Simulation summary

NbCrC in P4/nmm, (100) facet, 4.6 Å thick film by GGA-PBEsol (remark: doubtful) → mean distance to the nearest neighbour 1.992 Å, distance between the film's outermost nuclei 3.136 Å, shortest distance between two atoms 1.903 Å
galena (PbS) in Fm-3m, (001) surface, 8.9 Å film by GGA-PBEsol → mean distance to the nearest neighbour 2.850 Å, distance between the film's outermost nuclei 5.726 Å, shortest distance between two atoms 2.838 Å
IrPtSi2 in P2_1/m, (001) facet, 6.1 Å thick film by GGA-PBE → mean distance to the nearest neighbour 2.396 Å, distance between the film's outermost nuclei 4.674 Å, shortest distance between two atoms 2.394 Å
SrS (strontium monosulfide), (001) thin film, t ≈ 9 Å, outermost Sr atoms replaced with Pb by DFT-LDA → mean distance to the nearest neighbour 2.843 Å, height between the outermost atoms 5.747 Å, distance from a replaced site to the nearest atom of the rest of the film 2.811 Å
ordered PtGe0.5Si0.5 in P2_1/m, (010) facet, 5.5 Å thick film by GGA-PBE → mean distance to the nearest neighbour 2.431 Å, distance between the film's outermost nuclei 3.875 Å, shortest distance between two atoms 2.383 Å
Mg2Cd3Te5 in R3m, (11-20) surface, 6.9 Å film by GGA-PBEsol → mean distance to the nearest neighbour 2.757 Å, distance between the film's outermost nuclei 4.997 Å, shortest distance between two atoms 2.732 Å
ordered In0.6Ga0.4P0.6As0.4 in Cm, (010) facet, 6.2 Å thick film by GGA-PBE → mean distance to the nearest neighbour 2.463 Å, distance between the film's outermost nuclei 4.840 Å, shortest distance between two atoms 2.347 Å
beta-GaS in P63/mmc, sheet, 3 layers by PBE+D3(BJ) → mean distance to the nearest neighbour 2.341 Å, height between the outermost atoms 20.05 Å, mean spacing of the layers 7.705 Å